Computed values

With r2SCAN, from the optical spectrum, we obtain for Pt2MnSi (Pmmm) an ωp,intra of 4.04 eV.

Calculations on Zn4Ta2O9 (P-3c1) with r2SCAN meta-GGA yield a D_calc of 7.77 g/cm3, an energy relative to the most stable decomposition products of 31 meV per atom and a cohesive energy (E_coh) of 5.46 eV/atom.

With Boltzmann equation in r2SCAN+rVV10, we obtain for cubic ordered AlSb0.75As0.25 (P-43m, no. 215) a fractional contribution of intermode tunnelling to κph at T = 300 K from the phonon Boltzmann equation in r2SCAN of 0.48 %, a max/min LTC anisotropy at 300 K (DFT-r2SCAN + BTE) of 1.00, a minimum over directions of the lattice thermal conductivity κl at 300 K from r2SCAN Boltzmann transport of 43.72 W/m·K, a mean relative phonon linewidth at 300 K (BTE, r2SCAN) of 0.27 % and a r²SCAN+rVV10 κl,avg at T = 300 K of 43.7 W/m·K.

Calculations on Mg6NiRh5 (Immm) with r2SCAN meta-GGA yield a product λ⟨ω²⟩ of EPC constant and mean square phonon frequency of 60 meV² and a logarithmic moment ω_log of the Eliashberg spectral function at the r2SCAN level, after any spin-orbit correction of 15.1 meV.

Calculations on orthorhombic HgSe3Zn2 (Imm2, no. 44) with r2SCAN meta-GGA yield a ΔEf of -0.6 eV/atom.

Calculations on cubic B3N6NaSr4 (Im-3m, no. 229) with r2SCAN meta-GGA yield a LTC in the direction of easiest heat flow at 300 K from the phonon Boltzmann equation at the r2SCAN level of 3.87 W/m·K.

With r2SCAN+rVV10, we obtain for the (100) surface of AgPd3S4 (P42/m) an E_vac − EF of 5.2 eV.

Calculations on CaV3O8 (P21/m) with PBEsol+U yield an ε(0) of 26.

With r2SCAN meta-GGA, we obtain for monoclinic C4Ca3Rh (C2/m, no. 12) a mean atomic volume of 16 Å³/atom.

With AMSET without the carriers' screening of phonons (r2SCAN's bands fitted to HSE06's, with spin-orbit coupling), we obtain for CdGaSbS (R3m) an AMSET hole drift mobility at T = 600 K of 128 cm² V⁻¹ s⁻¹, a maximum p-type power factor at 600 K from AMSET of 9.1 μW/(cm K²), a p-type Seebeck coefficient S (10¹⁹ cm⁻³, 600 K, AMSET) of 248 uV/K, a maximum p-type thermoelectric figure of merit at 600 K (assumed κL) of 0.42, a hole mobility μh at 600 K along the second-highest-mobility axis (AMSET) of 187 cm² V⁻¹ s⁻¹ and a hole POP scattering rate at 600 K (undoped crystal) of 52.3 per ps.

Calculations on orthorhombic AgGaTe3Zn (C2221, no. 20) (temperature: 300) with Boltzmann equation in the hybrid HSE06 yield an orientation-averaged phonon thermal conductivity at 300 K calculated with the HSE06 hybrid functional of 3.09 W/m·K, a lowest directional lattice thermal conductivity at 300 K from the Boltzmann transport equation with HSE06 of 2.75 W/m·K, a HSE06 Boltzmann-transport lattice thermal conductivity anisotropy (highest/lowest direction) at 300 K of 1.21, a mean relative phonon linewidth at 300 K (BTE, HSE06) of 1.79 % and a proportion of lattice thermal conductivity due to interband phonon tunnelling at 300 K (Boltzmann transport, HSE06) of 3.63 %.

Calculations on the triclinic ordered Ge0.1875Si0.8125 (101) surface (P1, no. 1) with r2SCAN meta-GGA (remark: may be polar) yield a specific surface energy of 1.6 J m⁻².

Calculations on the orthorhombic Nb2O4Sr (010) surface (Pbcm, no. 57) with r2SCAN+rVV10 yield a valence band maximum below the vacuum level of 2.5 eV.

With HSE06 hybrid DFT, we obtain for Bi2NiO6 (P42/mnm) (temperature: 300) (remark: without scattering by spins) a maximum directional lattice thermal conductivity κ_lat at T = 300 K (BTE with HSE06 force constants) of 13.37 W/m·K, a direction-averaged LTC in the isotopically pure limit at 300 K (phonon BTE at the HSE06 level) of 12.50 W/m·K, an a-axis lattice thermal conductivity at 300 K (BTE, HSE06) of 11.99 W/m·K, a bb component of the lattice thermal conductivity tensor at 300 K (BTE with HSE06 force constants) of 11.99 W/m·K and a κL along c at 300 K (HSE06, phonon BTE) of 13.37 W/m·K.

With HSE06 hybrid DFT, we obtain for tetragonal Cu3InTe4 (P-4m2, no. 115) (temperature: 300) a 4-phonon scattering normalised by total scattering for heat-transporting modes at 300 K (phonon Boltzmann equation, HSE06 hybrid DFT) of 19.7 % and a phonon MFP at 50% of cumulative κL at 300 K from the HSE06 Boltzmann transport equation of 25.6 nm.

Calculations on rhombohedral O6ScY3 (R3, no. 146) (temperature: 600, bands: hse06, carriers: holes, doping: 19) with phonons at Γ and the response to a field (r2SCAN+rVV10) yield a total (electronic + ionic) dielectric constant passed to AMSET of 15.9 and an effective polar-mode energy Epo of 76 meV.

Calculations on tetragonal FSbSrZn (P4/nmm, no. 129) with r2SCAN+rVV10 yield an incompressibility of 54 GPa.

With Boltzmann equation in the hybrid HSE06, with Mg's mass set to 200.6, we obtain for tetragonal ordered Mg0.2Hg0.8Te (I-4, no. 82) (temperature: 300, mass of: Mg, mass: 200.6) an average lattice thermal conductivity at 300 K from the Boltzmann transport equation (HSE06, mass of one element changed) of 1.34 W/m·K, a phonon thermal conductivity κph in the best heat-conducting direction at 300 K from HSE06 Boltzmann transport, with the mass of one atomic species altered of 1.37 W/m·K, a lowest directional κL at 300 K from the HSE06 phonon Boltzmann transport equation with one element's mass modified of 1.30 W/m·K, a κL,max/κL,min at 300 K (HSE06 phonon BTE, mass of one element altered) of 1.05, an average isotopically pure lattice thermal conductivity at 300 K (BTE, HSE06, atomic mass of one element changed) of 1.35 W/m·K and an average fractional linewidth Γ/ω at T = 300 K from the HSE06 phonon BTE with a fictitious mass for one atomic species of 4.38 %.

With r2SCAN meta-GGA, we obtain for hexagonal Al3RuSc2 (P63/mmc, no. 194) an incompressibility of 119 GPa.

With HSE06 hybrid DFT, we obtain for Li2ZnSiTe4 (I-42m) (carriers: electrons) a smallest principal electron effective mass (HSE06) of 0.28 m0, an effective mass m* of electrons along the axis of largest mass from the HSE06 hybrid functional of 0.33 m0, an assured conduction-band density of states effective mass at the HSE06 level of 0.41 m0, an n-type Fermi surface complexity factor Nv*K* from HSE06 of 2.1, an assured HSE06 conduction-band complexity factor of 1.9 and a min[E_CB2(k) − E_CB1(k)] for k near the CBM (HSE06) of 0.80 eV.

Calculations on rhombohedral Bi3InS6 (R3m, no. 160) with phonons at Γ and the response to a field (r2SCAN+rVV10) yield a total (electronic + ionic) dielectric constant passed to AMSET of 44.7 and an effective polar-mode energy Epo of 31 meV.

With harmonic phonons (r2SCAN+U, with PBEsol+U's Born charges), we obtain for ZnNiSi2O6 (C2/c) a softest zone-centre optic mode frequency (r²SCAN+U, negative when imaginary) of 112 cm^-1, a r2SCAN+U maximum zone-center phonon frequency without the nonanalytic correction of 1066 cm^-1, a lowest phonon frequency at cell-doubling wave vectors (r2SCAN+U, negative if imaginary) of 40 cm^-1, an imaginary soft-mode frequency from r2SCAN with a Hubbard U correction (most negative value, 0 if none) of 0 cm^-1, a phonon ω_max (r2SCAN+U) of 1120 cm^-1 and a centroid of the r2SCAN+U phonon DOS of 471 cm^-1.

Calculations on monoclinic CO5Sc5 (C2/m, no. 12) with r2SCAN with the coupling to phonons yield a γ (r2SCAN, with SOC correction if any) of 5.85 mJ/(mol K²).

Calculations on monoclinic Ca3Si2Zn (P21/m, no. 11) with r2SCAN meta-GGA (remark: only rough, in a semimetal) yield a plasma frequency anisotropy ωp,mid/ωp,max along the principal axes of 0.74.